Calculations on $\mathrm{N_{i}}$ in diamond (carbon) (charge -1, no free-carrier scattering, 1e20 defects/cm³, 300 K, relaxation-time approximation) with HSE06 (partly with r2SCAN force constants) + T-matrix and Boltzmann transport (remark: the same calculation in r2SCAN missed its lab check on dopants that give free carriers; from a small supercell, whose images affect the defect strongly) yield a phonon frequency at 50% cumulative lattice thermal conductivity of 6.1 THz and a phonon mean free path at 50% cumulative thermal conductivity of 2200 nm. With RPBE + Boltzmann transport with electron-phonon scattering, we obtain for YPd in No. 63 (axes a < c < b) (remark: the same calculation in r2SCAN missed its lab check on Hall coefficients for a constant mean free path; so anisotropic that a polycrystal's value can lie far from the mean; the functionals disagree on the Hall coefficient's sign) an ordinary low-field Hall coefficient R$_H$ for B ∥ a at 295 K (negative for electrons) of -0.560 ×10⁻¹⁰ m³/C, an ordinary low-field Hall coefficient R$_H$ for B ∥ b at 295 K (negative for electrons) of 0.377 ×10⁻¹⁰ m³/C, a low-field ordinary Hall coefficient R$_H$ at 295 K for B ∥ c of -0.905 ×10⁻¹⁰ m³/C, an orientationally averaged weak-field ordinary Hall coefficient at 295 K of -0.363 ×10⁻¹⁰ m³/C and a Hall mobility μ$_H$ limited by electron-phonon scattering (T = 295 K, from orientationally averaged quantities) of 2.5 cm²/Vs. Calculations on Ga on N's site in wurtzite GaN in P63mc (charge +3, spin 1/2, about Cs symmetry, nucleus: Ga with 4 N at 1.92 to 1.96 Å, 4.63 Å from the atom with the most spin, mean of 2 alike) with r2SCAN on HSE06 geometries (remark: this charge is never the stable one) yield a N↑ − N↓ in the atom's Voronoi cell of 0.008 electrons. Calculations on a Ga atom (bonded to 4 O; 3.29 Å from the defect) at interstitial H (charge -1; as H on metal; nearest metals Ga at 1.8 Å, In at 1.8 Å, In at 2.9 Å, Ga at 3.0 Å and Ga at 3.3 Å) in amorphous In-Ga oxide (In:Ga = 2:1) with r2SCAN (remark: such values missed their lab check; a learned potential made the glass; usually not the lowest form at this charge) yield a gallium-71 quadrupolar coupling C_Q of 22.5 MHz and a η$_Q$ of 0.44. With transition-state theory on PBE0-D3(BJ), we obtain for the gas-phase reaction RuCpEt(CO)2 + H2O → RuEt(OH)(CO)2 + CpH (remark: not checked against measurements; the saddle lies below the separated products; the barrier from the reactants' complex may be much higher) a decadic logarithm of the rate per molecule (s⁻¹) at T = 200 °C with 100 Pa of the co-reactant of -11.8, a decadic logarithm of the rate per molecule (s⁻¹) at T = 300 °C with 100 Pa of the co-reactant of -9.4 and a decadic logarithm of the rate per molecule (s⁻¹) at T = 400 °C with 100 Pa of the co-reactant of -7.6. Calculations on a Mo atom (in CH3Cl3MoO; bonded to O and 3 Cl, and to 2 O of the surface) of the adsorbed product of the step O-MoCl4* + MeOH → O-MoCl3(OMe)* + HCl (earlier: MoCl5 binds at O-H and loses Cl as HCl) on (101)-oriented α-cristobalite SiO$_2$ with a single-silanol surface concentration of 4.9 × 10¹⁴ cm⁻² (coverage 0.61 per nm²) with r2SCAN ΔSCF on r2SCAN+rVV10 geometries (remark: its lab check passed, but had no case like this; its calibration, in a metal, may not carry over; the product may have lower forms; about the mean of a spin-split line; functionals disagree widely; less sure for a transition metal in a compound) yield a BE(Mo 3d5/2) relative to E$_{vac}$ of the surface prior to adsorption (single-line experimental calibration) of 238.18 eV. With r2SCAN+rVV10, we obtain for a 3-atom W cluster on β-Si3N4(0001) with 6.0 Si-H and 6.0 NH per nm² (lowest form found, including any reaction with the surface) (remark: it reacts with the surface, and a lower structure may well be missing) a shortest W-W internuclear distance in the cluster of 2.40 Å, a d$_{min}$ to surface H of 1.85 Å, a cluster charge by Bader (QTAIM) partitioning of 2.26 e, a Σm_Hirshfeld over the cluster atoms (spin only) of 1.8 Bohr magnetons and an adhesion energy of the cluster to the support, without cluster relaxation energy (positive = attractive) of 7.31 eV. With r2SCAN-D4/SMD//B3LYP-D4, we obtain for Si-O hydrolysis aided by H2NCH2CH2NH2 (aqueous, SiO$_2$ modeled as the cluster Si(OH)$_3$-OSiH$_3$) (3 further explicit waters, etchant at 1 mol/L, associative path) (remark: this method missed its lab check; the change with temperature is unreliable) a lg(k/s⁻¹) per bond from Eyring theory at 80 °C and c(etchant) = 1 mol/L of 4.7.